Simulation summary

ScHfFe2 in Fm-3m
functional: DFT-r2SCAN
permittivity at 633 nm (ε1): -1.9
permittivity at 633 nm (ε2): 25

hexagonal Ti$_{2}$Mn$_{3}$Ge in P6$_{3}$/mmc
functional: DFT-r2SCAN
permittivity at 633 nm (ε1): -0.16
permittivity at 633 nm (ε2): 24

cubic LaYNiCu in F$\bar{4}$3m
functional: DFT-r2SCAN
permittivity at 633 nm (ε1): 0.59
permittivity at 633 nm (ε2): 13

trigonal BaSr$_{3}$Al$_{8}$ in P3m1
functional: DFT-r2SCAN
permittivity at 633 nm (ε1): -5.4
permittivity at 633 nm (ε2): 15

tetragonal Y$_{3}$Sb$_{2}$As in I4/mmm
functional: r2SCAN+rVV10
permittivity at 633 nm (ε1): 8.4
permittivity at 633 nm (ε2): 11

monoclinic Sc$_{2}$Nb$_{2}$C$_{3}$ in C2/m
functional: DFT-r2SCAN
permittivity at 633 nm (ε1): 4.1
permittivity at 633 nm (ε2): 14

monoclinic Au$_{4}$SnSb in C2/m
functional: DFT-r2SCAN
permittivity at 633 nm (ε1): -24
permittivity at 633 nm (ε2): 20

tetragonal MnFeAl in I4mm
functional: DFT-r2SCAN
permittivity at 633 nm (ε1): -2.1
permittivity at 633 nm (ε2): 17

La2Pd4SnSi3 in P-4m2
functional: DFT-r2SCAN
permittivity at 633 nm (ε1): -2.5
permittivity at 633 nm (ε2): 14

tetragonal CaIrCuGe$_{2}$ in I$\bar{4}$m2
functional: DFT-r2SCAN
permittivity at 633 nm (ε1): -5.6
permittivity at 633 nm (ε2): 7.0

monoclinic Pd$_{2}$Ag$_{5}$ in C2/m
functional: DFT-r2SCAN
permittivity at 633 nm (ε1): -7.2
permittivity at 633 nm (ε2): 12

tetragonal Tb$_{2}$Au$_{2}$In in P4/mbm
functional: DFT-r2SCAN
permittivity at 633 nm (ε1): -7.3
permittivity at 633 nm (ε2): 12